| Crystal | Symmetry | Functional | Mean atomic volume [Å3/atom] |
|---|---|---|---|
| Sc2Ni3Si (scandium nickel silicide) | P6_3/mmc | r2SCAN meta-GGA | 13.6 |